{"formula": "cyclo[C(CH2CH3)CH2CH2CH2CH] adsorbed on Ru(10-15)", "xc": "optB88-vdW//rev-vdW-DF2", "remark": "the same calculation in rev-vdW-DF2 missed its lab check on binding energies", "Gibbs free energy change on adsorption (harmonic) at 200 °C and 10 Pa [eV]": -0.76, "Gibbs free energy change on adsorption (harmonic) at 300 °C and 10 Pa [eV]": -0.47, "Gibbs free energy change on adsorption (harmonic) at 400 °C and 10 Pa [eV]": -0.19}
{"formula": "AlN", "case": "substitutional oxygen on the nitrogen site, charge 0, spin 1/2, about Cs symmetry, nucleus: Al with 1 O at 1.85 Å and 3 N at 1.86 to 1.89 Å, 3.21 Å from the atom with the most spin", "xc": "r2SCAN on HSE06 geometries", "remark": "this charge is never the stable one", "aluminum-27 nuclear quadrupole coupling eQV_zz/h [MHz]": 8.44, "local spin population from Voronoi analysis [electrons]": 0.010}
{"formula": "(001) CuCl₂ surface", "case": "reaction Cu* + CH3CN(g) → Cu(CH3CN)* at a top Cu atom (originally bonded to 4 Cl), 1.67 nm² cell", "xc": "r2SCAN+rVV10", "remark": "not checked against measurements; a lower magnetic state may exist; a state may be metastable; another spin state is close in energy; includes a change of distant moments", "ligand uptake energy (negative = exothermic) [eV]": 0.22}
{"formula": "substrate-free Hf₀.₅Zr₀.₅O₂ film 8 cation layers thick, cut parallel to the (100) plane of the tetragonal P42/nmc crystal", "case": "indexed on a 3.6 × 3.6 × 5.2 Å cell, Hf and Zr in alternate planes, with 5 H2O taken up on each face per 37 Å² cell", "xc": "r2SCAN on r2SCAN+rVV10 geometries", "remark": "the same calculation in r2SCAN+rVV10 missed its lab check", "γ_surf (mean of both faces, relative to the crystal and free H2O at 0 K) [J m⁻²]": -0.78}
{"formula": "reactant complex for gas-phase abstraction from ZnCl₂ by SiCl₃ to give ZnCl and SiCl₄", "case": "doublet", "xc": "ωB97X-D3(BJ)", "entropy with respect to the infinitely separated reactants (298 K, 1 bar) [J/(mol K)]": -134.6, "d(Zn–Cl) of the shorter extra bond linking the two reactants [angstrom]": 2.83, "MBO(Zn–Cl) for the shorter additional inter-reactant bond": 0.15, "Zn–Cl bond length for the longer additional bond between the two reactants [angstrom]": 2.84, "Mayer bond order of the longer additional Zn-Cl bond between the two reactants": 0.15, "net Hirshfeld charge on the first reactant moiety [e]": -0.11}
{"formula": "the gas-phase dissociative ionization e⁻ + C6F5 → C6F4 (SMILES Fc1c#cc(F)c(F)c1F) + F⁺ + 2 e⁻", "case": "parent molecule: pentafluorophenyl radical", "xc": "PBE0-D3(BJ)//ωB97X-D3(BJ)", "remark": "not checked against measurements", "minimum energy thermochemically required for the reaction at 0 K [eV]": 21.51}
{"formula": "gaseous Ir(acac)(cod)", "case": "10 Pa in 100 Pa of N2, acac: acetylacetonate, cod: 1,5-cyclooctadiene", "xc": "unimolecular rate theory on CCSD(T)//PBE0-D3(BJ)", "remark": "the same calculation in ωB97M-V missed its lab check on main-group rates; faster routes may be missing", "log k upper limit (base 10, k in s⁻¹) for total one-step unimolecular decomposition at 100 °C": -22.8, "log k upper limit (base 10, k in s⁻¹) for total one-step unimolecular decomposition at 200 °C": -13.4, "log k upper limit (base 10, k in s⁻¹) for total one-step unimolecular decomposition at 300 °C": -7.2, "log k upper limit (base 10, k in s⁻¹) for total one-step unimolecular decomposition at 400 °C": -2.9, "temperature for an upper-limit total one-step unimolecular decomposition rate of 0.01 s⁻¹ [°C]": 425}
{"formula": "aqueous cleavage of the Sn-O bond of Sn(OH)3-OIn(OH)2(H2O) (a cluster model of an oxide of In, Ga, Zn or Sn, such as IGZO or ITO) by oxalic acid", "case": "3 further explicit waters, etchant at 1 mol/L, a path on which the metal first binds the new group", "xc": "ωB97M-V/SMD//B3LYP-D4", "remark": "this method missed its lab check; the vibrations don't confirm a saddle; includes the metal's uptake of water; the metal may hold too few waters; forms with a further bridge, which can be much lower, were left out", "G_rel of the 1st TS (forming Sn–O bond, 25 °C, zero at separated reactants) [kJ mol⁻¹]": -13.1}
{"formula": "gas-phase reaction Si(NiPr2)(OMe)3 → Si(NHiPr)(OMe)3 + propene", "xc": "PBE0-D3(BJ)", "remark": "not checked against measurements", "reaction enthalpy change, ΔH_rxn (298 K) [kJ mol⁻¹]": 70.4, "reaction entropy at 298 K and 1 bar [J/(mol K)]": 198}
{"formula": "Si₂H₆* → 2 SiH₃* on O-precovered Mo(110) (8.0 O/nm²)", "case": "1.12 nm² cell", "xc": "optB88-vdW//rev-vdW-DF2", "remark": "not checked against measurements; the layer rearranges into a higher form than its reference, and a lower one may exist; an adsorbate has partly split; an adsorbed state may be short-lived; it may split as it lands", "reaction energy at infinite separation of the adsorbed species [eV]": -0.32}
{"formula": "a-Ga₂O₃", "case": "O atom (bonded to 3 Ga; 3.12 Å from the defect) at interstitial H (charge -1; as H on metal; nearest metals Ga at 1.5 Å, Ga at 3.0 Å, Ga at 3.1 Å, Ga at 3.1 Å and Ga at 3.2 Å)", "xc": "r2SCAN", "remark": "not checked against measurements; a learned potential made the glass; usually not the lowest form at this charge; without the cell's charged background, about 0.2 eV higher per unit of positive charge; with the core hole its sign may differ", "O 1s binding energy shift in the initial-state approximation, relative to the O mean in the pristine film [eV]": 0.06, "ΔEB(O 1s, initial state) with respect to the same site in the defect-free cell [eV]": -0.07}
{"formula": "amorphous Al₂O₃ with 7.2×10¹⁴ OH/cm²", "case": "reaction O-H* + MoO2Cl2 → O-MoO2Cl* + HCl at a full inhibitor layer of pivalic acid (bound by tBuCOOH + OH* → C5H9O2* + H2O; 3.6 per nm²), less one molecule per cell,, 1.11 nm² cell, gas at 10 Pa", "xc": "transition-state theory on optB88-vdW//r2SCAN+rVV10", "remark": "not checked against measurements; from a constrained structure, not a true saddle; one patch of a glass that a learned potential made; the slab has a lower form; the true top may be higher; with estimated vibrations", "Arrhenius Ea of the reaction from the adsorbed state at 400 °C [eV]": 1.00, "log10[k(400 °C)/s⁻¹] for the adsorbed precursor state reacting": 5.7, "log10 of the reaction probability at 400 °C": -3.9}
{"formula": "the gas-phase reaction WO2HI → WO2 + HI", "xc": "transition-state theory on ωB97M(2)//PBE0-D3(BJ)", "remark": "not checked against measurements; the saddle lies below the separated products", "common logarithm of the unimolecular rate coefficient in the high-pressure limit (s⁻¹), 200 °C": -24.4, "common logarithm of the unimolecular rate coefficient in the high-pressure limit (s⁻¹), 300 °C": -17.2, "common logarithm of the unimolecular rate coefficient in the high-pressure limit (s⁻¹), 400 °C": -12.2}
{"formula": "amorphous InGaZnO4 (cooled at 270 K/ps)", "case": "O atom (bonded to 2 In and 1 Ga at 1.83 to 2.16 Å), defect-free, quenched sample 2", "xc": "HSE06 on r2SCAN geometries", "remark": "such values missed their lab check; a learned potential made the glass", "nuclear quadrupole coupling constant C_Q of ¹⁷O [MHz]": 4.21}
{"formula": "solid Pd(C10H5F7NO)2 (C10H5F7NO has SMILES [O-]C(=Cc1ccccn1)C(F)(F)C(F)(F)C(F)(F)F)", "case": "molecular crystal, space group P21/c, 2 formula units per primitive cell", "xc": "r2SCAN+rVV10//rev-vdW-DF2", "remark": "the same calculation in rev-vdW-DF2 missed its lab check on differences between like compounds", "electronic sublimation energy (no vibrational corrections) [kJ mol⁻¹]": 185.7, "approximate solid-to-gas enthalpy change at 298 K (static energy change − 2RT) [kJ mol⁻¹]": 180.7}
{"formula": "gas-phase ion-pair formation e⁻ + SiMe2(OEt) → SiMe2⁻ + OEt⁺ (rearranged) + e⁻", "xc": "ωB97M-V//ωB97X-D3(BJ)", "remark": "not checked against measurements", "minimum energy thermochemically required for the reaction at 0 K [eV]": 9.53}
{"formula": "gaseous WClF5", "xc": "ωB97X-D3(BJ)", "electric dipole magnitude [D]": 0.76}
{"formula": "Pb₃Zr₅", "sg": "P6₃/mcm, hexagonal", "case": "r2SCAN structure", "xc": "r2SCAN", "a-axis ρ₀λ figure of merit in the constant-mean-free-path approximation [×10⁻¹⁶ Ω m²]": 37.8, "ρ₀λ product along c (constant mean free path approximation) [×10⁻¹⁶ Ω m²]": 19.6, "ρλ product (constant mean free path, from the direction-averaged conductivity) [×10⁻¹⁶ Ω m²]": 28.9}
{"formula": "Ca and Sn co-doped wurtzite AlN (12.5% and 12.5% of cation sites, respectively)", "case": "stress-free, one quasi-random Al36Ca6Sn6N48 cell, single domain", "xc": "HSE06", "remark": "not checked against measurements", "e33 [C/m²]": 1.49, "e31 [C/m²]": -0.60, "e15 [C/m²]": -0.35, "e31,f [C/m²]": -1.15}
{"formula": "substitutional La on the Zr site in the TiN(001)/m-ZrO₂(010)/TiN(001) MIM stack, O-rich by 5.5 per nm²", "case": "10.8 Å from the electrode's outer plane at interface 1, in the monoclinic ZrO2, at a site bonded to 7 O, 9.2×10¹³ per cm²", "xc": "r2SCAN", "remark": "one site in one model", "stable charge state for EF at the electrode Fermi level [e]": -1, "Bader charge transfer from defect to electrode, in electrons gained by the electrode": -0.32, "QTAIM atomic charge of La [e]": 2.14, "d_min of the La atom (bond to O) [angstrom]": 2.25}
{"formula": "methylated amorphous SiO2 (a model of SiOCH), with 2.8 Si-CH3 and 1.4 OH per nm²", "case": "trimethoxy(propyl)silane adsorbed, 1.45 nm² cell", "xc": "r2SCAN+rVV10", "remark": "not checked against measurements; one patch of a glass that a learned potential made; the slab may have a lower form", "molecular ΔE_ads (negative for binding) [eV]": -1.00}
{"formula": "amorphous Si2N2O", "case": "reaction Si-O + HBr → Si-Br + H-O of one molecule with one Si-O bond, at one 1.63 Å bond picked as typical, with the attacked Si bonded to 2 O and 2 N, and the leaving O to 2 Si at an angle of 135° to the bond", "xc": "r2SCAN+rVV10", "remark": "a learned potential made the glass; the highest of 2 saddles", "ZPE(TS) − ZPE(free gas) − ZPE(empty glass) [eV]": 0.01}
{"formula": "gallium zinc oxide (amorphous, 1 Ga per 5 Zn)", "case": "Zn atom (neighbours O at 1.93, 1.93 and 1.94 Å; nearest metal Zn at 2.88 Å; 1.83 Å from the defect) at an O vacancy (charge +1; the missing O was bonded to 4 Zn; nearest metals Zn at 1.8 Å, Zn at 2.1 Å, Zn at 2.3 Å, Zn at 2.5 Å and Zn at 3.4 Å)", "xc": "r2SCAN", "remark": "not checked against measurements; a learned potential made the glass; the isotropic part lacks core polarization; this form is never the stable one in HSE06", "contact hyperfine coupling to the Zn-67 nucleus [MHz]": 86.0, "smallest-magnitude principal value of the ⁶⁷Zn hyperfine tensor [MHz]": 79.0, "⁶⁷Zn hyperfine principal value (intermediate in magnitude) [MHz]": 82.0, "⁶⁷Zn hyperfine principal value (largest in magnitude) [MHz]": 99.0}
{"formula": "transformation of HF plus GeHF₂(GeH₃) into GeHF₃ plus GeH₄ under aqueous conditions", "case": "undissociated molecules at 1 mol/L in pure water, no explicit solvent", "xc": "DLPNO-CCSD(T)/CBS//B3LYP-D4 plus ωB97M-V/SMD solvation", "remark": "checked against only a few measurements; the continuum hydrates HF too weakly", "Gibbs free energy of reaction at 25 °C [kJ mol⁻¹]": -22.1}
{"formula": "baddeleyite-type HfO₂", "case": "substitutional manganese on the hafnium site, net spin 4 μB at charge -1 and 5 μB at charge -2", "xc": "r2SCAN", "mass-weighted structural difference ΔQ = (Σ mi ΔR_i²)^½ between charge states -1 and -2 [amu^½ Å]": 2.72, "largest single-atom relaxation between charge states -1 and -2 [angstrom]": 0.24}
{"formula": "CF adsorbate on Ir(211)", "xc": "optB88-vdW//rev-vdW-DF2", "remark": "the same calculation in rev-vdW-DF2 missed its lab check", "energy of formation from CH₄(g), HF(g) and H₂(g) [eV]": 1.11}
{"formula": "the gas-phase ion-pair formation e⁻ + GeH2(AsH3) → GeH2⁻ + AsH3⁺ + e⁻", "xc": "r2SCAN-D4//ωB97X-D3(BJ)", "remark": "not checked against measurements", "minimum energy thermochemically required for the reaction at 0 K [eV]": 9.24}
{"formula": "Si₂Ti", "sg": "Fddd, orthorhombic", "case": "isolated 1.24 nm thick (010) slab, with a the shortest axis and c the longest, 18 atomic layers, both faces Si-terminated and cut 0.72 Å above the next Ti layer, 300 K, current along [10-1]", "xc": "PBEsol on rescaled r2SCAN geometries", "remark": "not checked against measurements", "width-normalised Sharvin conductance GSh/W [G₀/nm]": 7.32, "ballistic conductance per unit cross-sectional area [×10¹⁵ S/m²]": 0.461, "conductance per unit cross section relative to bulk in the ballistic limit": 0.787, "conductivity normalised by its bulk value at the same constant τ": 0.549}
{"formula": "Ti-alloyed polar Pca2₁ Hf₀.₅Zr₀.₅O₂ with Ti on 18.8% of cation sites", "case": "stress-free, one quasi-random Hf13Zr13Ti6O64 cell", "xc": "r2SCAN", "direction-averaged clamped-strain static permittivity": 31.4, "static dielectric tensor component ε11 at fixed strain, with 1 along the long axis a": 23.9, "κ along b (static, fixed strain)": 35.1, "static relative permittivity εr along the polar c-axis at constant strain": 35.3}
{"formula": "atomic H adsorbed on Si-terminated CoSi2(111) precovered with 3.6 CO per nm²", "case": "1.12 nm² cell", "xc": "RPBE//rev-vdW-DF2", "remark": "the same calculation in rev-vdW-DF2 missed its lab check on clean surfaces", "formation energy w.r.t. H₂ gas [eV]": -0.04, "weakening of adsorption relative to the clean surface (positive if weaker) [eV]": 0.23}
{"formula": "gas-phase dissociation BCl3(NMe3)⁻ (in loosely held pieces) → BCl3⁻ + NMe3", "xc": "ωB97M-V//ωB97X-D3(BJ)", "remark": "not checked against measurements; the ion is at best metastable; a dipole-bound anion wouldn't show in this basis", "fragmentation energy at 0 K [eV]": 0.22}
{"formula": "PtSc₂", "sg": "Pnma, orthorhombic", "case": "r2SCAN structure, axes b < a < c", "xc": "HSE06", "specific Sharvin conductance, (001) plane [×10¹⁵ S/m²]": 0.365, "specific Sharvin conductance, (100) plane [×10¹⁵ S/m²]": 0.235, "specific Sharvin conductance, (010) plane [×10¹⁵ S/m²]": 0.367, "specific Sharvin conductance, (110) plane [×10¹⁵ S/m²]": 0.332, "specific Sharvin conductance, (101) plane [×10¹⁵ S/m²]": 0.295, "specific Sharvin conductance, (011) plane [×10¹⁵ S/m²]": 0.360}